Computed values

| crystal | case | method | remark | E_TS − E_IS, with the adsorbed reactant as initial state [eV] | E_a,app (from the gas-phase reactant) [eV] |
|---|---|---|---|---|---|
| reaction Ru(cymene)(chd)* → Ru(cyclo[CH2CHCHCHCHCH])(cymene)* + H* on Ru(10-11) | chd: 1,3-cyclohexadiene, cymene: p-cymene | optB88-vdW//rev-vdW-DF2 | the same calculation in rev-vdW-DF2 missed its lab check; a lower path, on which other bonds change too, may exist | 0.73 | -1.21 |
| the reaction (CH3)2NNH2* → N(CH3)2* + NH2* on Mo(110) | - | r2SCAN+rVV10//rev-vdW-DF2 | the same calculation in rev-vdW-DF2 missed its lab check | 0.45 | -1.52 |